Calculated properties

P63mc BeO(0001)A on R-3 MnTiO3(0001), fit 2
functional: r2SCAN+rVV10 with HSE06 band edges
valence band offset of BeO with respect to MnTiO₃: -0.519 eV
conduction band offset of BeO with respect to MnTiO₃: 5.72 eV

F-43m ZnTe (110) deposited on Fm-3m SrO (100)
functional: r2SCAN+rVV10 with HSE06 band edges
valence band offset of ZnTe with respect to SrO: 1.09 eV
conduction band offset of ZnTe with respect to SrO: -1.65 eV

Fm-3m NaCl (100) deposited on Pnma YScO₃ (001), fit 2
functional: r2SCAN+rVV10 with HSE06 band edges
valence band offset of NaCl with respect to YScO₃: -2.07 eV
conduction band offset of NaCl with respect to YScO₃: -1.69 eV

P6₃/m Si₃N₄ (11-20) deposited on P4₂/mnm MnO₂ (100)
functional: r2SCAN+rVV10 with HSE06 band edges
valence band offset of Si₃N₄ with respect to MnO₂: 0.990 eV
conduction band offset of Si₃N₄ with respect to MnO₂: 5.01 eV

Pnma Li3PO4(100) on 4H SiC(10-10)
functional: r2SCAN+rVV10 with HSE06 band edges
valence band offset of Li₃PO₄ with respect to SiC: -3.11 eV
conduction band offset of Li₃PO₄ with respect to SiC: 1.71 eV

Ia-3 Sc2O3(110) on Fd-3m C(110)
functional: r2SCAN+rVV10 with HSE06 band edges
valence band offset of Sc₂O₃ with respect to C: -2.18 eV
conduction band offset of Sc₂O₃ with respect to C: -1.80 eV

P6₃mc CdS (10-10) deposited on R-3m CdCN₂ (01-12)
functional: r2SCAN+rVV10 with HSE06 band edges
valence band offset of CdS with respect to CdCN₂: -0.265 eV
conduction band offset of CdS with respect to CdCN₂: -1.67 eV

F-43m CdS (111)A deposited on R3m InSe (0001)
functional: r2SCAN+rVV10 with HSE06 band edges
valence band offset of CdS with respect to InSe: 0.266 eV
conduction band offset of CdS with respect to InSe: 1.25 eV

Fd-3m Si (100) deposited on Pnma Sr₂Sn (001)
functional: r2SCAN+rVV10 with HSE06 band edges
valence band offset of Si with respect to Sr₂Sn: -0.398 eV
conduction band offset of Si with respect to Sr₂Sn: 0.190 eV

Fd-3m Si (110) deposited on Ia-3 Ho₂O₃ (110)
functional: r2SCAN+rVV10 with HSE06 band edges
remark: 4f levels left out
valence band offset of Si with respect to Ho₂O₃: 3.51 eV
conduction band offset of Si with respect to Ho₂O₃: -0.908 eV

I4₁/amd LuPO₄ (100) deposited on Fd-3m Si (111)
functional: r2SCAN+rVV10 with HSE06 band edges
valence band offset of LuPO₄ with respect to Si: -4.82 eV
conduction band offset of LuPO₄ with respect to Si: 2.36 eV

Fm-3m KCl(100) on Fm-3m SrSe(100), fit 2
functional: r2SCAN+rVV10 with HSE06 band edges
valence band offset of KCl with respect to SrSe: -2.48 eV
conduction band offset of KCl with respect to SrSe: 1.17 eV

P-3m1 SrMg₂N₂ (0001) deposited on C2/m As₂Te₃ (001)
functional: r2SCAN+rVV10 with HSE06 band edges
valence band offset of SrMg₂N₂ with respect to As₂Te₃: 0.0757 eV
conduction band offset of SrMg₂N₂ with respect to As₂Te₃: 2.36 eV

Fm-3m NaF (100) deposited on Fm-3m HfO₂ (111)
functional: r2SCAN+rVV10 with HSE06 band edges
valence band offset of NaF with respect to HfO₂: -2.39 eV
conduction band offset of NaF with respect to HfO₂: 1.02 eV

P-3m1 CaI₂ (0001) deposited on Pnnm InS (010)
functional: r2SCAN+rVV10 with HSE06 band edges
valence band offset of CaI₂ with respect to InS: -0.197 eV
conduction band offset of CaI₂ with respect to InS: 2.19 eV

Pnma CaSnO₃ (001) deposited on F-43m ZnSe (110)
functional: r2SCAN+rVV10 with HSE06 band edges
valence band offset of CaSnO₃ with respect to ZnSe: -2.22 eV
conduction band offset of CaSnO₃ with respect to ZnSe: -0.354 eV